First-principles data

* Ga₂CuPS₂ (I-4m2): GGA-PBEsol electron band mass 0.12 mₑ